At the DFT (PBE) level, Si6CSn3Ge2 (Cm, No. 8) (remark: doubtful: the cell and its end members may not have kept one structure) shows an enthalpy of mixing ΔH_mix from the Cm end members Si6CSn5 and Si6CGe5 of 61.89 meV per atom.
At the DFT (PBE) level, the (110) surface of MnCoCuAl (P4mm) (8.3 Å film) (remark: not the ground state) shows a surface energy σ of 1.60 J m⁻².
According to HSE06 hybrid DFT, a 2D sheet of SiP2 (silicon diphosphide) (Pbam, No. 55) (3 layers thick) has an ionization energy of 5.49 eV.
According to PBE+U, a sheet of NiPO3 (C2/m) (2 layers) (remark: not the ground state) has a net spin moment of 0.40 Bohr magnetons per atom.
At the DFT (PBE) level, V_Te^× in wurtzite zinc telluride (+1% biaxial strain in the (0001) plane, 36-atom supercell) shows a mean radial displacement of the defect's first coordination shell (positive outward) of -0.073 Å and a maximum host-atom displacement of 1.299 Å.
At the AM05 level, a film, in (010) orientation, of MoWTa (slab thickness of about 14 Å, indexed in the ordered cell, Mo atoms nearest the surface replaced with Re) shows a workfunction of 4.46 eV.
At the DFT (PBE) level, the (110) surface of chalcopyrite silver aluminum selenide (10.7 Å thick) shows a mean nearest-neighbour (NN) spacing of 2.442 Å, an extent of the slab's atomic coordinates along the surface normal of 9.667 Å and a minimum nearest-neighbour distance of 2.313 Å.
At the rev-vdW-DF2 level, Bi2Sb2SeTe5 (C2/m, No. 12) shows a mean atomic volume of 32.9 A^3/atom.
At the DFT (PBE) level, HfZrN2 (P-6m2) shows a DOS within ~0.2 eV of EF of 0.269 states/eV per atom, an isotropic shear modulus μ (Hill approximation) of 150.9 GPa, a modulus of elasticity (Hill average) of 378.1 GPa, a single-crystal elastic constant C11 of 495.8 GPa, a single-crystal elastic constant C12 of 144.6 GPa and a single-crystal elastic constant C13 of 121.1 GPa.
According to DFT (PBEsol), Sn_Nb in NbTaLi2O6 (R3, No. 146) (1 of 4 replaced) has an a-axis lattice constant of 5.222 Å, a c lattice constant of 14.17 Å, an average distance from the dopant site to its 6 nearest neighbors of 2.080 Å and a volume change per atom of 0.724 %.
According to HSE03, O_N in YN (yttrium nitride) (P6_3/mmc, No. 194) (1 of 24 replaced) has a max. atomic spin moment ms of 0.015 μ_B.
According to DFT (PBE), NaLi3Sb2Nb2O12 (R3, No. 146) has a bulk elastic modulus of 127 GPa.